First-principles data

[r2SCAN+rVV10] SbScTe3 (space group Pnma, orthorhombic): shear modulus μ = 14.6 GPa, Young modulus = 37.2 GPa, Poisson's ratio = 0.27, theoretical density = 5.62 g cm⁻³, bulk modulus = 26.6 GPa, universal anisotropic index = 0.98
[r2SCAN+rVV10 shifted to the HSE06 gap] Rb5UTe5 (space group C2/m): n_∞ = 2.39, high-frequency dielectric constant ε_∞ = 5.71, refractive index at a wavelength of 589 nm = 2.29, long-wavelength Δn = 0.206, optical birefringence at 589 nm = 0.479, optical absorption edge at 1 μm⁻¹ (direct transitions only) = 1.16 eV
[r2SCAN+rVV10] InLaMnSe3 (space group Cmcm, orthorhombic): cell volume per atom = 29 Å³ per atom
[r²SCAN] Ga4Sc4Y5 (space group I4/m, tetragonal): elastic stiffness C16 = 16.1 GPa